Simulation summary

compound  symmetry  theory  result
monoclinic copper tantalum fluoride CuTaF$_6$  C2/m, monoclinic  r²SCAN+rVV10 shifted to the HSE06 gap  static refractive index n(0) 1.67; high-frequency dielectric constant 2.80; n at 589 nm 1.73; Δn (long-wavelength limit) 0.155; birefringence (λ = 589 nm) 0.222; constringence 14
tetragonal Rb$_2$ZnCl$_2$F$_2$  I4/mmm, tetragonal  r²SCAN shifted to the HSE06 gap  static refractive index n(0) 1.61; high-frequency dielectric constant 2.58; n at 589 nm 1.62; Δn (long-wavelength limit) 0.052; birefringence (λ = 589 nm) 0.056; constringence 57
rhombohedral rubidium cerium samarium sulfide Rb$_3$CeSm$_3$S$_8$  R$\bar{3}$m, rhombohedral  r²SCAN+rVV10 shifted to the HSE06 gap  static refractive index n(0) 2.14; high-frequency dielectric constant 4.58; n at 589 nm 2.27; Δn (long-wavelength limit) 0.169; birefringence (λ = 589 nm) 0.239; photon energy hν at the 1 per micron onset of direct absorption 2.78 eV
tetragonal Ba$_2$HI$_2$F  P$\bar{4}$m2, tetragonal  r²SCAN+rVV10 shifted to the HSE06 gap  static refractive index n(0) 1.99; high-frequency dielectric constant 3.95; n at 589 nm 2.04; Δn (long-wavelength limit) 0.007; birefringence (λ = 589 nm) 0.005; constringence 25
K4PH  C2/c  r²SCAN+rVV10 shifted to the HSE06 gap  static refractive index n(0) 2.31; high-frequency dielectric constant 5.33; n at 589 nm 2.19; Δn (long-wavelength limit) 0.216; birefringence (λ = 589 nm) 0.488; photon energy hν at the 1 per micron onset of direct absorption 1.30 eV
orthorhombic LiAc$_2$HS$_3$  Immm, orthorhombic  r²SCAN shifted to the HSE06 gap  static refractive index n(0) 2.42; high-frequency dielectric constant 5.86; n at 589 nm 2.55; Δn (long-wavelength limit) 0.083; birefringence (λ = 589 nm) 0.098; photon energy hν at the 1 per micron onset of direct absorption 2.98 eV
triclinic BaV(PO$_4$)$_2$  P$\bar{1}$, triclinic  r²SCAN+U shifted to the HSE06 gap  static refractive index n(0) 1.84; high-frequency dielectric constant 3.38; n at 589 nm 1.90; Δn (long-wavelength limit) 0.145; birefringence (λ = 589 nm) 0.181; photon energy hν at the 1 per micron onset of direct absorption 2.83 eV
monoclinic Li$_4$Mn$_3$V(PO$_4$)$_4$  Pm, monoclinic  r²SCAN+U shifted to the HSE06 gap  static refractive index n(0) 1.68; high-frequency dielectric constant 2.84; n at 589 nm 1.70; Δn (long-wavelength limit) 0.013; birefringence (λ = 589 nm) 0.012; constringence 61
Ag2TeI4  I4/m  r²SCAN+rVV10 shifted to the HSE06 gap  static refractive index n(0) 2.61; high-frequency dielectric constant 6.82; n at 589 nm 2.97; Δn (long-wavelength limit) 0.633; birefringence (λ = 589 nm) 0.960; photon energy hν at the 1 per micron onset of direct absorption 2.59 eV
orthorhombic rubidium arsenide RbAs  P2$_1$2$_1$2$_1$, orthorhombic  r²SCAN+rVV10 shifted to the HSE06 gap  static refractive index n(0) 2.60; high-frequency dielectric constant 6.77; n at 589 nm 2.85; Δn (long-wavelength limit) 0.551; birefringence (λ = 589 nm) 0.255; photon energy hν at the 1 per micron onset of direct absorption 1.31 eV
triclinic magnesium vanadium oxide MgV$_2$O$_4$  P1, triclinic  r²SCAN+U shifted to the HSE06 gap  static refractive index n(0) 2.07; high-frequency dielectric constant 4.28; n at 589 nm 2.17; Δn (long-wavelength limit) 0.065; birefringence (λ = 589 nm) 0.102; photon energy hν at the 1 per micron onset of direct absorption 2.73 eV
orthorhombic Cs$_2$Li$_4$SbAs  Pmm2, orthorhombic  r²SCAN+rVV10 shifted to the HSE06 gap  static refractive index n(0) 2.44; high-frequency dielectric constant 5.96; n at 589 nm 2.97; Δn (long-wavelength limit) 0.074; birefringence (λ = 589 nm) 0.345; photon energy hν at the 1 per micron onset of direct absorption 2.00 eV
rhombohedral AgBS$_2$  R3c, rhombohedral  r²SCAN shifted to the HSE06 gap  static refractive index n(0) 2.26; high-frequency dielectric constant 5.12; n at 589 nm 2.40; Δn (long-wavelength limit) 0.353; birefringence (λ = 589 nm) 0.428; constringence 11
K3PbRh3O8  R-3m  r²SCAN shifted to the HSE06 gap  static refractive index n(0) 2.37; high-frequency dielectric constant 5.62; n at 589 nm 2.60; Δn (long-wavelength limit) 0.497; birefringence (λ = 589 nm) 0.719; photon energy hν at the 1 per micron onset of direct absorption 2.82 eV
trigonal cesium calcium plutonium bromide CsCaPuBr$_6$  P$\bar{3}$1c, trigonal  r²SCAN+rVV10 shifted to the HSE06 gap  static refractive index n(0) 1.64; high-frequency dielectric constant 2.69; n at 589 nm 1.66; Δn (long-wavelength limit) 0.012; birefringence (λ = 589 nm) 0.013; constringence 45
Ca6Sn2NF  Fm-3m  r²SCAN shifted to the HSE06 gap  static refractive index n(0) 3.65; high-frequency dielectric constant 13.3; n at 589 nm 3.47; photon energy hν at the 1 per micron onset of direct absorption 0.61 eV; calculated optical absorption onset relative to E$_g$ 0.00 eV; photon energy hν at the 10 per micron onset of direct absorption 1.18 eV
rhombohedral bismuth scandium chromium oxide BiScCr$_2$O$_6$  R3, rhombohedral  r²SCAN+U shifted to the HSE06 gap  static refractive index n(0) 2.33; high-frequency dielectric constant 5.43; n at 589 nm 2.42; Δn (long-wavelength limit) 0.034; birefringence (λ = 589 nm) 0.032; constringence 21
monoclinic calcium cobalt niobium oxide Ca$_3$CoNb$_2$O$_9$  P2$_1$/c, monoclinic  r²SCAN+U shifted to the HSE06 gap  static refractive index n(0) 2.14; high-frequency dielectric constant 4.57; n at 589 nm 2.21; Δn (long-wavelength limit) 0.022; birefringence (λ = 589 nm) 0.026; constringence 23
rhombohedral lithium mercury manganese bromide Li$_2$HgMnBr$_6$  R3, rhombohedral  r²SCAN+U+rVV10 shifted to the HSE06 gap  static refractive index n(0) 2.07; high-frequency dielectric constant 4.26; n at 589 nm 2.17; Δn (long-wavelength limit) 0.018; birefringence (λ = 589 nm) 0.013; photon energy hν at the 1 per micron onset of direct absorption 3.10 eV
hexagonal cesium potassium copper arsenide Cs$_2$K$_3$CuAs$_2$  P6$_3$/mmc, hexagonal  r²SCAN+rVV10 shifted to the HSE06 gap  static refractive index n(0) 2.49; high-frequency dielectric constant 6.22; n at 589 nm 2.59; Δn (long-wavelength limit) 0.482; birefringence (λ = 589 nm) 0.001; photon energy hν at the 1 per micron onset of direct absorption 1.49 eV
cubic cesium mercury cobalt chloride Cs$_2$HgCoCl$_6$  Fm$\bar{3}$m, cubic  r²SCAN+U+rVV10 shifted to the HSE06 gap  static refractive index n(0) 1.94; high-frequency dielectric constant 3.77; n at 589 nm 2.03; photon energy hν at the 1 per micron onset of direct absorption 3.03 eV; calculated optical absorption onset relative to E$_g$ 1.13 eV; photon energy hν at the 10 per micron onset of direct absorption 3.48 eV
LaAgW2O8  P-1  r²SCAN shifted to the HSE06 gap  static refractive index n(0) 2.15; high-frequency dielectric constant 4.63; n at 589 nm 2.22; Δn (long-wavelength limit) 0.216; birefringence (λ = 589 nm) 0.253; constringence 21
AuSCl5  P21/c  r²SCAN+rVV10 shifted to the HSE06 gap  static refractive index n(0) 2.14; high-frequency dielectric constant 4.58; n at 589 nm 2.30; Δn (long-wavelength limit) 0.318; birefringence (λ = 589 nm) 0.460; constringence 7.5
triclinic C$_{10}$H$_9$ClN$_2$O$_6$  P$\bar{1}$, triclinic  r²SCAN+rVV10 shifted to the HSE06 gap  static refractive index n(0) 1.75; high-frequency dielectric constant 3.05; n at 589 nm 1.79; Δn (long-wavelength limit) 0.240; birefringence (λ = 589 nm) 0.276; constringence 21
KAl(CO3)2  R-3  r²SCAN shifted to the HSE06 gap  static refractive index n(0) 1.58; high-frequency dielectric constant 2.51; n at 589 nm 1.60; Δn (long-wavelength limit) 0.157; birefringence (λ = 589 nm) 0.165; constringence 72
monoclinic barium neodymium uranium oxide Ba$_2$NdUO$_6$  C2/m, monoclinic  r²SCAN+U shifted to the HSE06 gap  static refractive index n(0) 1.98; high-frequency dielectric constant 3.94; n at 589 nm 2.02; Δn (long-wavelength limit) 0.024; birefringence (λ = 589 nm) 0.026; constringence 37
C8N4S3  P21/c  r²SCAN+rVV10 shifted to the HSE06 gap  static refractive index n(0) 2.04; high-frequency dielectric constant 4.17; n at 589 nm 2.21; Δn (long-wavelength limit) 0.549; birefringence (λ = 589 nm) 0.686; photon energy hν at the 1 per micron onset of direct absorption 2.37 eV
CsTc(SO4)2  P-3  r²SCAN shifted to the HSE06 gap  static refractive index n(0) 1.70; high-frequency dielectric constant 2.89; n at 589 nm 1.74; Δn (long-wavelength limit) 0.035; birefringence (λ = 589 nm) 0.083; photon energy hν at the 1 per micron onset of direct absorption 2.40 eV
LiSbO2  P21/c  r²SCAN+rVV10 shifted to the HSE06 gap  static refractive index n(0) 1.97; high-frequency dielectric constant 3.89; n at 589 nm 2.04; Δn (long-wavelength limit) 0.087; birefringence (λ = 589 nm) 0.104; constringence 20
tetragonal Ca$_2$Ge$_7$O$_{16}$  P$\bar{4}$b2, tetragonal  r²SCAN shifted to the HSE06 gap  static refractive index n(0) 1.77; high-frequency dielectric constant 3.13; n at 589 nm 1.79; Δn (long-wavelength limit) 0.004; birefringence (λ = 589 nm) 0.005; constringence 52
triclinic K$_2$MnSe$_2$S  P$\bar{1}$, triclinic  r²SCAN+rVV10 shifted to the HSE06 gap  static refractive index n(0) 2.73; high-frequency dielectric constant 7.46; n at 589 nm 2.44; Δn (long-wavelength limit) 0.741; birefringence (λ = 589 nm) 1.290; photon energy hν at the 1 per micron onset of direct absorption 0.97 eV
monoclinic rubidium terbium holmium oxide Rb$_3$TbHo$_2$O$_6$  C2/m, monoclinic  r²SCAN shifted to the HSE06 gap  static refractive index n(0) 1.83; high-frequency dielectric constant 3.35; n at 589 nm 1.86; Δn (long-wavelength limit) 0.063; birefringence (λ = 589 nm) 0.067; constringence 42